Computed values

Q: What does DFT (r2SCAN) give for CdHg4SeTe4 [R-3m, rhombohedral] (remark: doubtful)?
A: The density of electronic states g(E) within roughly 0.2 eV on either side of the Fermi level is 0.474 states/eV per atom.

Q: What does DFT-PBE give for Mg2TlInI8 [Cmmm, orthorhombic] (remark: doubtful: the gap is so narrow that the bands may be crossed or inverted)?
A: The calculated lowest direct band-gap energy E_dir is 0.609 eV.

Q: What does PBE+SOC give for Ti2PdAu [Pmm2, orthorhombic] (+0.75% uniaxial deformation along [001])?
A: The calculated E_gap is 0.0 eV.

Q: What does DFT-PBE give for niobium(V) oxide (Nb2O5) [Pmm2, orthorhombic] ((001) biaxial strain, ε = +3%)?
A: The longest O–X distance (X = first-shell neighbor) is 2.112 Å and the strain along the (001) plane normal is -1.823 %.

Task: estimate the MACE-MPA-0 (machine-learned potential) result for MgZn5O6 [P3m1, trigonal].
Answer: E_form -1.8 eV atom⁻¹

Q: What does PBE+D3(BJ) give for zinc(II) oxide (ZnO) [P4/nmm, tetragonal]?
A: The ρ_calc is 5.040 g/cm^3, the ⟨d_NN⟩ is 2.015 Å, the lattice parameter along the a axis is 3.979 Å, the length of lattice vector c is 3.387 Å and the ⟨d⟩ from the Zn site to its 4 NNs is 2.015 Å.
As measured, ZnO (hexagonal (6mm), P63mc) has a density of 5.68 g/cm³ (single crystal).

Task: estimate the optB88-vdW result for Mn6AlGaC2 [Fm-3m, cubic] (AFM, alternating (111) planes).
Answer: magnetization M 0.0 μB/atom

Q: What does DFT (LDA) give for PbSn [R-3m, rhombohedral]?
A: The density of electronic states g(E) within roughly 0.2 eV on either side of the Fermi level is 0.500 states/eV per atom and the average Fermi velocity is 13.77 10⁵ m/s.

Task: estimate the PET-OMat-S (machine-learned potential) result for Ta2W3CrC6 [Cm, monoclinic] (remark: without LO-TO splitting).
Answer: top zone-centre optical mode 667 cm⁻¹

Q: What does DFT-PBE give for cristobalite-type aluminium phosphate [I-4, tetragonal]?
A: The electron band mass is 0.56 m₀.

Q: What does PET-OMat-S (machine-learned potential) give for Pb3C2Ge [P3m1] (at 2 GPa)?
A: The volume per atom is 23 Å³/atom.

Task: estimate the DFT (LDA) result for TiSi5N8 [I-4, tetragonal] (P = 9 GPa) (remark: doubtful).
Answer: electron band mass 2.52 m₀